First-principles data

1. gas-phase abstraction Al(CH3CH(CH3)O)(CH3)2 + OH → Al(CH3CH(CH3)O)(CH2)(CH3) + H2O: CCSD(T)//ωB97X-D3(BJ) ΔH$_{rxn}$ at 298 K -82.8 kJ/mol
2. protonolysis reaction InCl$_{3}$(g) + N$_{2}$H$_{4}$(g) → In(NH$_{2}$NH)Cl$_{2}$(g) + HCl(g): CCSD(T)//ωB97X-D3(BJ) ΔH$_{rxn}$ at 298 K 87.1 kJ/mol